Simulation summary

At the r2SCAN level, tetragonal In2GaSn [No. 123] shows a density of states at the Fermi level with spin-orbit coupling of 0.45 per eV per atom.
At the HSE06 level, monoclinic AgCdBr3 [No. 11] shows a calculated bandgap of 2.69 eV.
At the HSE06 level, rhombohedral Cs2NaCrF6 [No. 166] shows a calculated bandgap of 5.86 eV.
According to r2SCAN, tetragonal NdPuZn2Sb2O2 [No. 99] has a m*_DOS (electrons) of 23 m_0, an effective density of states at the conduction band edge at 300 K of 2.7e+21 cm⁻³, an energy difference from the first conduction band to the next with the same spin of 0.00 eV, an effective hole mass of 0.47 m_0, a hole DOS mass mdh of 2.7 m_0 and an effective valence band density of states (300 K) of 1.1e+20 cm⁻³.